Crystal; Case; Method; Remark; Result
O-precovered Ru(0001) (0.25 ML, hcp sites, 2×2); "surface Ru atom (bonded to 9 Ru, and to Cl of the adsorbate; 1.2 Å below the adsorbate-free surface's top heavy atom; one of 2 alike) beside reacted PCl3 (split into ClP (on O and Ru) and 2 × Cl (on Ru)), coverage 0.99 per nm²"; PBEsol ΔSCF on r2SCAN+rVV10 geometries; "its lab check passed, but had no case like this; other products may be lower"; "Ru 3d5/2 core-electron binding energy (CEBE) from E_F on a scale anchored to one measured line 279.60 eV; ΔBE(Ru 3d5/2) vs. the substrate peak -0.39 eV"
bare RuAl(110) surface; "surface Ru atom (bonded to 6 Al and 4 Ru, and to C of the adsorbate; 0.2 Å above the adsorbate-free surface's top heavy atom) beside reacted CF3 (split into CF (on Ru) and 2 × F (on Al and Ru)), coverage 1.00 per nm²"; PBEsol ΔSCF on r2SCAN+rVV10 geometries; "its lab check passed, but had no case like this; its calibration, in a metal, may not carry over; other products may be lower"; Ru 3d5/2 core-electron binding energy (CEBE) from E_F on a scale anchored to one measured line 279.81 eV
amorphous InGaZnO4 bearing 6.9 OH groups per square nanometer; "Ru atom (in a molecule with no bond to the surface; bonded to 10 C) of intact adsorbed Ru(EtCp)2, coverage 0.86 per nm²"; PBEsol ΔSCF on r2SCAN+rVV10 geometries; "its lab check passed, but had no case like this; one small patch, and a learned potential made the glass; the surface is metastable, as it has a lower form; its calibration, in a metal, may not carry over; less sure for a transition metal in a compound"; Ru 3d5/2 binding energy (referenced to the vacuum level of the adsorbate-free surface, calibrated to one measured line) 285.05 eV